DFT results

CoNi3Rh3 [P63/m] by r²SCAN+SOC → magneto-crystalline anisotropy energy density K_MCA 0.25 MJ/m³, magnetocrystalline anisotropy energy 0.033 meV per magnetic atom, anisotropy field Ba 0.58 T, magnetic hardness parameter κ 0.52, upper bound on (BH)_max 232 kJ/m³
Ti₃VIn₂N₂ [P3m1] by r²SCAN+SOC → magneto-crystalline anisotropy energy density K_MCA 0.10 MJ/m³, magnetocrystalline anisotropy energy 0.072 meV per magnetic atom